First-principles data

## α-quartz SiO2(10-10) with 7.6 vicinal silanols per nm², after adsorbing 6.1 HCl per nm², 1.31 nm² supercell
r2SCAN+rVV10 results
average Bader charge on added Cl atoms coordinated to 1 H: -0.44 e
mean length of the Cl-H bonds formed by added Cl with H coordination number 1: 1.375 Å

## Ru(10-10) slab, initially bare, with I surface coverage of 13.1 atoms per square nanometre, 0.92 nm² supercell
r2SCAN+rVV10 results
remark: a rebuilt layer, which a real surface needn't reach; its electronic state is in doubt; r2SCAN+rVV10's magnetism here may be an artefact
average Bader charge on added I atoms coordinated to 3 Ru: -0.06 e
mean length of the I-Ru bonds formed by added I with Ru coordination number 3: 2.701 Å

## Cl/In0.5Ga0.5As(110) with 12.3 Cl atoms nm⁻² adsorbed on the originally clean surface, 1.46 nm² supercell
r2SCAN+rVV10 results
remark: a rebuilt layer, which a real surface needn't reach; the alloy is an ordered stand-in
average Bader charge on added Cl atoms coordinated to 1 In: -0.60 e
mean length of the Cl-In bonds formed by added Cl with In coordination number 1: 2.385 Å

## Rh(100) slab, initially bare, with I surface coverage of 7.0 atoms per square nanometre, 1.15 nm² supercell
r2SCAN+rVV10 results
remark: its electronic state is in doubt; r2SCAN+rVV10's magnetism here may be an artefact
average Bader charge on added I atoms coordinated to 4 Rh: -0.09 e
mean length of the I-Rh bonds formed by added I with Rh coordination number 4: 2.702 Å

## Ge(110) terminated with 1 ML H (one per top Ge atom) and loaded with 0.7 HCl/nm², 1.36 nm² supercell
r2SCAN+rVV10 results
remark: a rebuilt layer, which a real surface needn't reach
average Bader charge on added H atoms coordinated to 1 Ge: -0.33 e
mean length of the H-Ge bonds formed by added H with Ge coordination number 1: 1.535 Å

## hexagonal La2O3(0001) dosed from the pristine state to 0.8 adsorbed HBr per nm², 1.20 nm² supercell
r2SCAN+rVV10 results
average Bader charge on added Br atoms coordinated to 1 La: -0.77 e
mean length of the Br-La bonds formed by added Br with La coordination number 1: 3.144 Å

## initially clean m-WO3(001) after O → 2 Br exchange at 0.9 O sites per nm², 1.08 nm² supercell
r2SCAN+rVV10 results
average Bader charge on added Br atoms coordinated to 1 W: -0.42 e
mean length of the Br-W bonds formed by added Br with W coordination number 1: 2.489 Å

## HBr-adsorbed β-Si3N4(10-10) (3.0 molecules/nm², initially bare), 1.32 nm² supercell
r2SCAN+rVV10 results
remark: a rebuilt layer, which a real surface needn't reach
average Bader charge on added H atoms coordinated to 1 N: 0.44 e
mean length of the H-N bonds formed by added H with N coordination number 1: 1.016 Å

## (0001) surface of GaN, three quarters of its topmost gallium atoms capped by NH2 and the remainder by NH3, following adsorption of 5.7 HF per square nanometer, 1.05 nm² supercell
r2SCAN+rVV10 results
remark: the polar slab has an unscreened field
average Bader charge on added F atoms coordinated to 1 Ga: -0.78 e
mean length of the F-Ga bonds formed by added F with Ga coordination number 1: 1.813 Å